compound; case; theory; remark; core-level Zn 2p3/2 binding-energy shift (relative to the substrate's own line) [eV]; initial-state part of the Zn 2p3/2 shift (relative to the substrate's own line) [eV]; final-state (screening) part of the Zn 2p3/2 shift (relative to the substrate's own line) [eV]
wurtzite ZnO(10-10) bearing 11.9 F per nm² after fluorination; "surface Zn atom (bonded to 2 O and 2 F, and to O of the adsorbate; 2.6 Å below the adsorbate-free surface's top heavy atom) beside reacted acetylacetone (enol) (split into C5H7O2 (on Zn) and H (on O)), surface concentration Γ = 0.75 nm⁻²"; r2SCAN ΔSCF on r2SCAN+rVV10 geometries; "its lab check passed, but had no case like this; the surface is metastable, as it has a lower form; other products may be lower"; 0.67; 0.13; 0.54